Simulation summary

DFT (r2SCAN) predicts that a complex of a beryllium-for-boron substitution and a nitrogen antisite on the boron site in h-BN (No. 194) (experimental lattice constants, q = +1) (remark: such values missed their lab check, which had only other elements) has a B 1s binding energy shift from the defect-free crystal in the initial-state approximation, for one atom 2.2 Å from the defect centre (lower value of 2 site types at this distance) of 1.26 eV, an initial-state ΔEB(B 1s) w.r.t. perfect crystal (one atom at r = 2.2 Å from defect center, higher-valued of 2 site types at this r) of 1.82 eV, a B 1s binding energy shift from the defect-free crystal in the initial-state approximation, for one atom 3.3 Å from the defect centre (lower value of 2 site types at this distance) of 0.23 eV, an initial-state B 1s core-level binding energy shift relative to the pristine crystal, averaged over 2 atoms at 3.3 Å from the defect center (higher value of 2 inequivalent site types at that distance) of 1.92 eV, a ΔEB(B 1s) w.r.t. perfect bulk (initial-state approx., 1 atom, 3.4 Å from defect center) of 0.27 eV and a B 1s binding energy shift from the defect-free crystal in the initial-state approximation, for one atom 3.8 Å from the defect centre (lower value of 2 site types at this distance) of 0.05 eV.